First-principles data

Q: What does HSE06 give for the Pt interstitial in beta-silicon nitride (charge -1, spin 1/2, about C3h symmetry, nucleus: Si with 4 N at 1.76 to 1.78 Å, 2.58 Å from the atom with the most spin, mean of 3 alike) (remark: this charge is never the stable one)?
A: The spin-up minus spin-down electron count in the atom's Voronoi cell is 0.032 electrons, the s-orbital spin population in the atom's PAW sphere is -0.001 electrons, the p-orbital spin population in the atom's PAW sphere is 0.005 electrons and the integrated d spin density inside the atomic PAW sphere is 0.006 electrons.